r²SCAN predicts that cubic TiIr₁₅ (space group Im-3m) (NSP calculation) has a formation energy per atom of -0.16 eV/atom. r²SCAN predicts that tetragonal Pd₅SnP (space group P4/mmm) has a formation energy per atom of -0.55 eV/atom.